Calculated properties

GeNb₃C₃Sn (Pmm2, #25) ((001) biaxial strain, ε = +1%) was studied in rVV10 (remark: without LO-TO splitting), where its highest zone-center phonon frequency equals 617 cm⁻¹.